{"formula": "pseudomorphic Si0.5Ge0.5 on Si(001)", "case": "Ge atom (bonded to 2 Ge at 2.46 Å and 1 Si at 2.46 Å; 2.0 Å from the defect's centre; 6.5 Å into the Si0.5Ge0.5 from the interface) at a Ge vacancy (charge -1; spin moment 1 μB; 7.8 Å into the Si0.5Ge0.5 from the interface) in a stack", "xc": "PBEsol ΔSCF on HSE06 geometries", "remark": "atoms' shifts narrowly missed their lab check; one small model of the interface", "Ge 2p core-level shift in the initial-state approximation, relative to the average for atoms inside the Si0.5Ge0.5 in the absence of the defect [eV]": -0.49, "core-hole relaxation part of the Ge 2p chemical shift with respect to the mean line inside the defect-free Si0.5Ge0.5 [eV]": -0.20}